* clean alpha-Al2O3 (0001), ordered monolayer of the phosphonic acid C4H11O3P (R-PO(OH)2 → RPO3H* + H*, R = butyl, H* on a surface anion), coverage 3.41 molecules nm⁻², 2 per surface cell: BEEF-vdW on rev-vdW-DF2 geometries (remark: this kind of calculation missed its lab check; such changes were mostly too negative; protons moved, so the layer isn't quite the equation's product; includes a rearrangement of the surface) work function shift ΔΦ on coating (vacuum-level step, excluding band bending) -0.42 eV
* adsorbate-free monoclinic HfO2(-111) surface, ordered monolayer of the carboxylic acid C12H24O2 (R-COOH → RCOO* + H*, R = undecyl, H* on a surface anion), coverage 2.29 molecules nm⁻², 1 per surface cell: r²SCAN+rVV10 on rev-vdW-DF2 geometries (remark: this kind of calculation missed its lab check; such changes were mostly too negative) work function shift ΔΦ on coating (vacuum-level step, excluding band bending) -1.46 eV
* α-quartz SiO2(0001) slab with a geminal hydroxyl coverage of 9.7 OH/nm², ordered monolayer of the aminosilane C6H17NSi (O-H* + R-SiMe2(NMe2) → O-SiMe2R* + HNMe2, R = ethyl), coverage 2.44 molecules nm⁻², 2 per surface cell: BEEF-vdW on rev-vdW-DF2 geometries (remark: this kind of calculation missed its lab check; such changes were mostly too negative) work function shift ΔΦ on coating (vacuum-level step, excluding band bending) -1.00 eV
* β-Si3N4(0001) surface bearing 6.0 OH and 6.0 NH per square nanometer, ordered monolayer of the aminosilane C16H21NSi (O-H* + R-SiMe2(NMe2) → O-SiMe2R* + HNMe2, R = biphenyl-4-yl), coverage 2 molecules nm⁻², 1 per surface cell: r²SCAN+rVV10 on rev-vdW-DF2 geometries (remark: this kind of calculation missed its lab check; such changes were mostly too negative) work function shift ΔΦ on coating (vacuum-level step, excluding band bending) -1.21 eV
* bare Ru(0001) substrate, ordered monolayer of the carboxylic acid C11H5F17O2 (R-COOH → RCOO* + ½ H2, R = 1H,1H,2H,2H-perfluorodecyl), coverage 2.65 molecules nm⁻², 1 per surface cell: rev-vdW-DF2 (remark: this kind of calculation missed its lab check; such changes were mostly too negative) WF shift vs. uncoated substrate -0.59 eV
* bare Mo(110) substrate, ordered monolayer of the thiol C12H23F3S (R-SH → RS* + ½ H2, R = 12,12,12-trifluorododecyl), coverage 4.09 molecules nm⁻², 2 per surface cell: r²SCAN+rVV10 on rev-vdW-DF2 geometries (remark: this kind of calculation missed its lab check; such changes were mostly too negative) WF shift vs. uncoated substrate -0.68 eV
* bare Au(111) substrate, ordered monolayer of the thiol C8H18S (R-SH → RS* + ½ H2, R = octyl), coverage 3.92 molecules nm⁻², 2 per surface cell: r²SCAN+rVV10 on rev-vdW-DF2 geometries (remark: this kind of calculation missed its lab check; without the metal adatoms that real thiolates bind; such changes were mostly too negative; without the herringbone reconstruction) WF shift vs. uncoated substrate -1.29 eV
* unfunctionalized Cu2O(111), ordered monolayer of the amine C4H11N (R-NH2 → RNH2*, R = butyl), coverage 3.23 molecules nm⁻², 1 per surface cell: r²SCAN+rVV10 on rev-vdW-DF2 geometries (remark: this kind of calculation missed its lab check; such changes were mostly too negative; a non-stoichiometric surface may be more stable; includes a rearrangement of the surface) work function shift ΔΦ on coating (vacuum-level step, excluding band bending) -2.51 eV
* bare Cu(111), ordered monolayer of the thiol C10H5F17S (R-SH → RS* + ½ H2, R = 1H,1H,2H,2H-perfluorodecyl), 2.6 molecules per nm², 1 per cell: optB88-vdW on rev-vdW-DF2 geometries (remark: this kind of calculation missed its lab check; without the metal adatoms that real thiolates bind; such changes were mostly too negative; noisy by about 0.05 eV) WF shift vs. uncoated substrate -0.15 eV
* bare Co(0001), ordered monolayer of the thiol C8H18S (R-SH → RS* + ½ H2, R = octyl), 5.44 molecules per nm², 2 per cell: rev-vdW-DF2 (remark: this kind of calculation missed its lab check; such changes were mostly too negative) WF shift vs. uncoated substrate -1.73 eV
* bare TiN(100), ordered monolayer of the carboxylic acid C7H6O2 (R-COOH → RCOO* + ½ H2, R = phenyl), 3.74 molecules per nm², 1 per cell: optB88-vdW on rev-vdW-DF2 geometries (remark: this kind of calculation missed its lab check; such changes were mostly too negative; noisy by about 0.05 eV) WF shift vs. uncoated substrate -0.17 eV
* bare Ag(111), ordered monolayer of the phosphonic acid C10H6F17O3P (R-PO(OH)2 → RPO3H* + ½ H2, R = 1H,1H,2H,2H-perfluorodecyl), 3.47 molecules per nm², 1 per cell: r²SCAN+rVV10 on rev-vdW-DF2 geometries (remark: this kind of calculation missed its lab check; such changes were mostly too negative) WF shift vs. uncoated substrate 1.25 eV
* bare W(110), ordered monolayer of the phosphonic acid C4H11O3P (R-PO(OH)2 → RPO3* + H2, R = butyl), 3.54 molecules per nm², 1 per cell: BEEF-vdW on rev-vdW-DF2 geometries (remark: this kind of calculation missed its lab check; such changes were mostly too negative) WF shift vs. uncoated substrate -1.43 eV
* H–Si(111) (one H on each surface Si), ordered monolayer of the alkene C8H8 (Si-H* + R-CH=CH2 → Si-CH2CH2R*, R = phenyl), coverage 3.91 molecules nm⁻², 2 per surface cell: rev-vdW-DF2 (remark: this kind of calculation missed its lab check; such changes were mostly too negative) work function shift ΔΦ on coating (vacuum-level step, excluding band bending) -0.51 eV
* adsorbate-free monoclinic WO3(001) surface, ordered monolayer of the thiol C11H22S (R-SH → RS* + H*, R = undec-10-enyl, H* on a surface anion), coverage 1.84 molecules nm⁻², 1 per surface cell: optB88-vdW on rev-vdW-DF2 geometries (remark: this kind of calculation missed its lab check; such changes were mostly too negative; protons moved, so the layer isn't quite the equation's product) work function shift ΔΦ on coating (vacuum-level step, excluding band bending) -1.16 eV
* bare Pt(111) substrate, ordered monolayer of the thiol C12H26S (R-SH → RS* + ½ H2, R = dodecyl), coverage 3.75 molecules nm⁻², 1 per surface cell: r²SCAN+rVV10 on rev-vdW-DF2 geometries (remark: this kind of calculation missed its lab check; such changes were mostly too negative) WF shift vs. uncoated substrate -2.09 eV